First-principles data

At the DFT-r2SCAN level, Rb₄KCd₃F₁₂ (Im3̄m) shows a 4p orbital population per Rb atom (occupied states) of 6.0, an occupied Rb 4p band center relative to the Fermi level of -8.10 eV, a 3p orbital population per K atom (occupied states) of 5.9, an occupied K 3p band center relative to the Fermi level of -9.61 eV, a 4d orbital population per Cd atom (occupied states) of 9.8 and an occupied Cd 4d band center relative to the Fermi level of -5.41 eV. According to DFT-r2SCAN, TiNiZn₂ (I4/mmm) has a 3d orbital population per Ti atom (occupied states) of 3.2, an occupied Ti 3d band center relative to the Fermi level of -1.90 eV, a 3d orbital population per Ni atom (occupied states) of 8.9, an occupied Ni 3d band center relative to the Fermi level of -2.22 eV, a 3d orbital population per Zn atom (occupied states) of 10 and an occupied Zn 3d band center relative to the Fermi level of -7.52 eV. At the DFT-r2SCAN level, HfBeB (P6̄m2) shows a 5d orbital population per Hf atom (occupied states) of 2.8, an occupied Hf 5d band center relative to the Fermi level of -2.29 eV, a 2p orbital population per B atom (occupied states) of 2.6 and an occupied B 2p band center relative to the Fermi level of -2.48 eV. According to DFT-r2SCAN, ordered Na₁.₅Li₀.₅BiO₃ (C2/m) has a 6s orbital population per Bi atom (occupied states) of 1.4, a DOS-weighted average of E − E_VBM over occupied Bi 6s states of -9.44 eV, a 6p orbital population per Bi atom (occupied states) of 1.3, a DOS-weighted average of E − E_VBM over occupied Bi 6p states of -4.99 eV, a 2p orbital population per O atom (occupied states) of 5.1 and a DOS-weighted average of E − E_VBM over occupied O 2p states of -3.28 eV. According to r²SCAN+U, CuAm₂(SO₄)₂(TeO₃)₂ (P1̄) has a 3d orbital population per Cu atom (occupied states) of 9.2, a DOS-weighted average of E − E_VBM over occupied Cu 3d states of -4.34 eV, a 6d orbital population per Am atom (occupied states) of 1.1, a DOS-weighted average of E − E_VBM over occupied Am 6d states of -5.13 eV, a 5f orbital population per Am atom (occupied states) of 6.2 and a DOS-weighted average of E − E_VBM over occupied Am 5f states of -0.59 eV. At the r²SCAN+rVV10 level, C₂₄H₁₂F₈I₂N₆O₂ (P1̄) shows a 2p orbital population per C atom (occupied states) of 2.5, a DOS-weighted average of E − E_VBM over occupied C 2p states of -5.47 eV, a 1s orbital population per H atom (occupied states) of 0.6, a DOS-weighted average of E − E_VBM over occupied H 1s states of -6.31 eV, a 2p orbital population per O atom (occupied states) of 4.5 and a DOS-weighted average of E − E_VBM over occupied O 2p states of -4.74 eV. According to DFT-r2SCAN, Fr₃ZnH₅ (I4/mcm) has a 3d orbital population per Zn atom (occupied states) of 10, a DOS-weighted average of E − E_VBM over occupied Zn 3d states of -5.93 eV, a 1s orbital population per H atom (occupied states) of 1.6 and a DOS-weighted average of E − E_VBM over occupied H 1s states of -2.00 eV. According to DFT-r2SCAN, Y₂Pd₃CuSn₄ (P4̄m2) has a 5s orbital population per Sn atom (occupied states) of 1.4, an occupied Sn 5s band center relative to the Fermi level of -7.93 eV, a 5p orbital population per Sn atom (occupied states) of 2.9 and an occupied Sn 5p band center relative to the Fermi level of -3.16 eV. At the DFT-r2SCAN level, Y₃AuAl₃Sn₂ (P6̄2m) shows a 5s orbital population per Sn atom (occupied states) of 1.2, an occupied Sn 5s band center relative to the Fermi level of -8.16 eV, a 5p orbital population per Sn atom (occupied states) of 3.0 and an occupied Sn 5p band center relative to the Fermi level of -2.98 eV. At the DFT-r2SCAN level, Ca₂Ag₂Ga₃ (C2/m) shows a 4d orbital population per Ag atom (occupied states) of 9.8, an occupied Ag 4d band center relative to the Fermi level of -5.33 eV, a 4s orbital population per Ga atom (occupied states) of 1.3, an occupied Ga 4s band center relative to the Fermi level of -6.42 eV, a 4p orbital population per Ga atom (occupied states) of 2.7 and an occupied Ga 4p band center relative to the Fermi level of -2.67 eV. According to DFT-r2SCAN, AcMo₂O₇F (P2/c) has a 2p orbital population per O atom (occupied states) of 4.7, a DOS-weighted average of E − E_VBM over occupied O 2p states of -1.88 eV, a 2p orbital population per F atom (occupied states) of 5.5 and a DOS-weighted average of E − E_VBM over occupied F 2p states of -2.56 eV. According to r²SCAN+rVV10, K₂CuBr₃ (Pnma) has a 3p orbital population per K atom (occupied states) of 6.0, a DOS-weighted average of E − E_VBM over occupied K 3p states of -13.57 eV, a 3d orbital population per Cu atom (occupied states) of 9.9, a DOS-weighted average of E − E_VBM over occupied Cu 3d states of -0.65 eV, a 4p orbital population per Br atom (occupied states) of 5.7 and a DOS-weighted average of E − E_VBM over occupied Br 4p states of -3.13 eV. At the r²SCAN+rVV10 level, BaPdSb (I4₁md) shows a 5p orbital population per Ba atom (occupied states) of 6.0, an occupied Ba 5p band center relative to the Fermi level of -13.27 eV, a 4d orbital population per Pd atom (occupied states) of 9.5, an occupied Pd 4d band center relative to the Fermi level of -2.66 eV, a 5s orbital population per Sb atom (occupied states) of 1.7 and an occupied Sb 5s band center relative to the Fermi level of -9.09 eV. According to DFT-r2SCAN, ordered Hf₀.₅Zr₀.₅Ni₂Al (P6̄m2) has a 5d orbital population per Hf atom (occupied states) of 3.1, an occupied Hf 5d band center relative to the Fermi level of -2.54 eV, a 4d orbital population per Zr atom (occupied states) of 3.1, an occupied Zr 4d band center relative to the Fermi level of -2.34 eV, a 3d orbital population per Ni atom (occupied states) of 8.8 and an occupied Ni 3d band center relative to the Fermi level of -2.11 eV. At the DFT-r2SCAN level, LiAgZrSe₃ (P2₁/m) shows a 4d orbital population per Ag atom (occupied states) of 9.8, a DOS-weighted average of E − E_VBM over occupied Ag 4d states of -4.09 eV, a 4d orbital population per Zr atom (occupied states) of 2.7, a 4p orbital population per Se atom (occupied states) of 4.7 and a DOS-weighted average of E − E_VBM over occupied Se 4p states of -2.45 eV. According to DFT-r2SCAN, MgFePd2 (P4/mmm) has a 3d orbital population per Fe atom (occupied states) of 6.5, an occupied Fe 3d band center relative to the Fermi level of -3.79 eV, a 4d orbital population per Pd atom (occupied states) of 9.5 and an occupied Pd 4d band center relative to the Fermi level of -3.52 eV.